Calculations on monoclinic PtSe3TaTe in Cm, No. 8 with rVV10 yield a bulk elastic modulus of 39 GPa.
Calculations on TiGeSe4 in I41/a with PET-MAD-S 1.6 (machine-learned potential) yield a bulk elastic modulus of 85 GPa.
Calculations on monoclinic Al4As5In3P2 in Cm, No. 8 with N12 yield a bulk elastic modulus of 70 GPa.
Calculations on hexagonal FeNi2 in P-62m, No. 189 with PET-OMat-S (machine-learned potential) yield a bulk elastic modulus of 189 GPa.
Calculations on orthorhombic Al6Co5Cu in Cmmm, No. 65 with SevenNet-l3i5 (machine-learned potential) yield a bulk elastic modulus of 168 GPa.
With PET-OMat-S (machine-learned potential), we obtain for PtPdV6Si3Ge in Pm a bulk elastic modulus of 173 GPa.
Calculations on tetragonal MnNb2Ta2 in I4/mmm, No. 139 with PET-OMat-S (machine-learned potential) yield a bulk elastic modulus of 198 GPa.
With EAM (force field), we obtain for orthorhombic Co3FePd in Cmcm, No. 63 a bulk elastic modulus of 174 GPa.
With GGA-PBEsol, we obtain for monoclinic C4Hf7Si2Zr in Cm, No. 8 a bulk elastic modulus of 184 GPa.
Calculations on LiScPb2O6 in R3 with GGA-PBEsol yield a bulk elastic modulus of 104 GPa.
Calculations on orthorhombic Ag2Pt5Rh2 in Imm2, No. 44 with PET-OMAD-S (machine-learned potential) yield a bulk elastic modulus of 229 GPa.
With GGA-PBEsol, we obtain for ScNbC2 in P63/mmc a bulk elastic modulus of 236 GPa.
With GGA-PBEsol, we obtain for hexagonal AgAl3Ge2La3 in P-62m, No. 189 a bulk elastic modulus of 75 GPa.
With MACE-MPA-0 (machine-learned potential), we obtain for tetragonal Rh3Ti2Y in P4/mmm, No. 123 a bulk elastic modulus of 138 GPa.
Calculations on orthorhombic AuMg3Pd in Cmcm, No. 63 with PET-OMat-S (machine-learned potential) yield a bulk elastic modulus of 68 GPa.
Calculations on cubic AuMgSb in F-43m, No. 216 with SevenNet-l3i5 (machine-learned potential) yield a bulk elastic modulus of 70 GPa.
With GGA-PBEsol, we obtain for rhombohedral AlY4Zn3 in R-3m, No. 166 a bulk elastic modulus of 67 GPa.
Calculations on AgCuAl2Te4 in I-42m with MACE-MPA-0 (machine-learned potential) yield a bulk elastic modulus of 43 GPa.
Calculations on triclinic AlGa2InP2Sb2 in P1, No. 1 with r²SCAN yield a bulk elastic modulus of 65 GPa.
With GGA-PBEsol, we obtain for tetragonal PdRh2Si2 in P4/mbm, No. 127 a bulk elastic modulus of 235 GPa.
With GGA-PBEsol, we obtain for WMo4Ge10 in Fmmm a bulk elastic modulus of 183 GPa.
Calculations on orthorhombic AgAu5Ti4 in Cmmm, No. 65 with MACE-MPA-0 (machine-learned potential) yield a bulk elastic modulus of 142 GPa.
With r²SCAN, we obtain for cubic Mo3Rh in Pm-3n, No. 223 a bulk elastic modulus of 280 GPa.
With PET-OMat-S+D3(BJ) (machine-learned potential), we obtain for trigonal AsCoO6Sr in P312, No. 149 a bulk elastic modulus of 106 GPa.